Q: What does r2SCAN give for the H dopant in an asymmetrical Σ9 [1-10] (111)/(-1-15) tilt grain boundary of FCC Cu (energetically preferred site, 1.00 nm² of boundary area per solute atom)?
A: The shortest H-Cu distance from the solute is 1.72 Å, the Bader charge of the H solute is -0.30 e and the Voronoi volume of the H solute is 7.7 Å³.